Calculated properties

When tetragonal F7 Pb2 Y1 [I4] is calculated with r2SCANh, the E_f is -3.37 eV per atom. When rhombohedral Fe2 O6 Sc1 V1 [R3] is calculated with r2SCAN+U, the E_f is -2.44 eV per atom. When KAlTe2 [I-42d] is calculated with HSE06, the E_f is -0.91 eV per atom. We ran r2SCAN+rVV10 on Rb2NaAu3As2 [R3m] and found that its E_f is -0.49 eV per atom. We ran HSE06+D3 on 4H-tin disulfide and found that its E_f is -0.52 eV per atom. When SnS2 (P-3m1) is measured, the formation enthalpy is -153.6 kJ/mol (298 K). We ran r2SCAN on LuNiPb [P-62m] and found that its E_f is -0.44 eV per atom. When hexagonal Ba2 Ga1 Nb1 O6 [P63/mmc] is calculated with r2SCANh, the E_f is -2.94 eV per atom. We ran r2SCAN+rVV10 on monoclinic As2 Pt1 Si2 [C2] and found that its E_f is -0.37 eV per atom. When LiNiB [P6222] is calculated with PBE, the E_f is -0.27 eV per atom. We ran r2SCAN+rVV10 on tetragonal Br6 Re1 Tl2 [I4/m] and found that its E_f is -0.73 eV per atom. When cubic B1 Ir3 La1 [Pm-3m] is calculated with PBE, the E_f is -0.47 eV per atom. When cubic MgSnF6 (magnesium hexafluorostannate) [Fm-3m] is calculated with LDA, the E_f is -3.09 eV per atom. We ran r2SCAN+rVV10 on tetragonal ThCl4 (thorium tetrachloride) [I422] and found that its E_f is -2.47 eV per atom. Measurements on ThCl4 (I41/amd) find a formation enthalpy of -285 kcal/mol (298 K). When Mn2NiIr [Pmmm] is calculated with r2SCAN, the E_f is -0.36 eV per atom. When Rb2Pt3S4 [Fmmm] is calculated with PBE, the E_f is -0.73 eV per atom. When orthorhombic samarium aluminate is calculated with PBE, the E_f is -3.25 eV per atom. Experimentally, it has a formation enthalpy of -1790 kJ/mol, or -3.7104 eV/atom (perovskite, 298 K).